| formula | symmetry | case | functional | transition level above valence band (+1/-1) [eV] | transition level below conduction band (+1/-1) [eV] |
|---|---|---|---|---|---|
| Lu2SiO5 | P21/c | P on Si's site | DD-RSH-CAM | 6.42 | 1.58 |